Simulation summary

Ti2CO (P-3m1) by GGA-PBEsol => formation energy -1.75 eV atom⁻¹